First-principles data

Formula & Symmetry & Functional & Result & experiment \\
\hline
ordered Ag2In0.5Ga0.5 & Cmcm, No. 63 & DFT-r2SCAN & plasma frequency 6.00 eV; rms Fermi velocity 10.8 ×10⁵ m/s; resistivity times mean free path 15.4 ×10⁻¹⁶ Ω m²; lowest plasma frequency 5.33 eV; highest plasma frequency 6.66 eV; resistivity times mean free path along best axis 12.5 ×10⁻¹⁶ Ω m² & - \\
Mg3FeSi2O8 & Pmc2_1, No. 26 & r2SCAN+U & gap slope with pressure 9.1 meV/GPa; calculated gap slope with log volume -1.20 eV; calculated least direct gap slope with log volume -1.20 eV; log moment slope with log volume 0.01; hydrostatic bulk modulus 133 GPa & Mg1.50Fe0.50SiO4 (alloy, wadsleyite, Imma): bulk modulus = 173 GPa (298 K) \\